Computed values

single H adatom on the Cu(100) surface by r2SCAN+rVV10 -> nearest-neighbour distance to Cu at the saddle point for the most facile hop 1.64 Å, h_TS of the easiest hop (zero at the clean surface's outermost atom) 1.10 Å, net Bader charge at the saddle point of the lowest-energy hopping path -0.29 e, absolute Hirshfeld spin moment of the adatom at the saddle point of the easiest hop 0.00 Bohr magnetons